First-principles data

HSEsol predicts that Ca4ZnO5 (space group R-3m) has a formation energy per atom of -2.7 eV per atom. r2SCAN+rVV10 gives Li5Sr3Cd2 (space group P4/mbm) a bulk modulus B of 19 GPa.